DFT results

When TaMo3Se4S2Te2 (Cm) is calculated with HSE06+D3(BJ) (remark: doubtful: it includes the strain energy of another functional's geometry), the energy of mixing from TaMo3Se6Te2 and TaMo3S6Te2 in the Cm structure is 1.722 meV/atom.